Q: What does HSE06 give for Na3Al(SO4)3 in R-3?
A: The calculated VBM–CBM gap is 7.71 eV.